{"formula": "atomic O adsorbed on chlorinated monoclinic HfO2(-111), with 2.3 terminal Cl and 6.9 bridging Cl per nm²", "case": "coverage of 0.76 nm⁻²", "xc": "RPBE-D3//r2SCAN+rVV10", "remark": "not checked against measurements; a bond of the surface opens", "adsorption energy (negative if bound) [eV]": -4.50, "adsorption energy (against half a free O2 molecule) [eV]": -1.61}
{"formula": "Pt(MeCp)Me3 adsorbed on bare Ir(111)", "case": "molecular adsorption, coverage 0.98 nm⁻²", "xc": "r2SCAN+rVV10", "remark": "this method missed its lab check", "adsorption energy (negative if bound) [eV]": -1.43}
{"formula": "CH3 on a Si(100)-(2×1) slab whose dimer atoms each carry one Cl", "case": "molecular adsorption, coverage 0.85 nm⁻²", "xc": "RPBE-D3//r2SCAN+rVV10", "remark": "not checked against measurements; a bond of the surface opens", "adsorption energy (negative if bound) [eV]": -0.72}
{"formula": "Zr(NEtMe)4 adsorbed on amorphous SiO2 with 4.1 Si-CH3 per nm²", "case": "molecular adsorption, coverage 0.69 nm⁻²", "xc": "r2SCAN+rVV10", "remark": "not checked against measurements; one small patch, and a learned potential made the glass", "adsorption energy (negative if bound) [eV]": -0.87}